Computed values

Within ωB97X-D3(BJ), gaseous Se(SiMe3)F (name: fluoro(trimethylsilyl)selenium) is found to have a R_Se–Si of 2.296 angstrom, a R_Se–F of 1.781 angstrom and a F–Se–Si interatomic angle of 94 degrees.